First-principles data

According to PBEsol ΔSCF on r2SCAN+rVV10 geometries, a surface Mo atom (bonded to 10 Mo, and to C, O and Co of the adsorbate; 0.1 Å above the adsorbate-free surface's top heavy atom) beside the adsorbed product of the step Co(C5H5)(CO)* → Co(C5H5)* + CO* (earlier: CoCp(CO)2 dissociates at its bond to CO) on clean Mo(110) (coverage 0.89 per nm²) (remark: its lab check passed, but had no case like this; the product may have lower forms) has a BE(Mo 3d5/2) relative to the Fermi edge with single-line experimental calibration of 227.88 eV and a Mo 3d5/2 relative binding energy (substrate line set to zero) of -0.02 eV.